First-principles data

crystal, space group, method, lowest optical phonon at the zone centre (negative if imaginary) [cm⁻¹]
CsScMnBr6, P312, PET-OMat-S (machine-learned potential), 35.45
VRuCu2, P4/mmm, GGA-PBEsol, 165.2